Calculated properties

compound; system; method; remark; transition-state Si–H bond length for the bond being broken [Å]; magnitude of the TS imaginary frequency with the slab atoms held fixed [1/cm]; total net Bader charge of the adsorbed species in the TS geometry [e]; ΔE_ZPE‡ for the forward reaction [eV]
the reaction SiH3Cl* → SiH2Cl* + H* on Si-terminated CoSi2(111) precovered with 5.4 Co per nm²; 1.12 nm² cell; rev-vdW-DF2; DFT didn't follow the whole path; 2.15; 100; -0.12; -0.01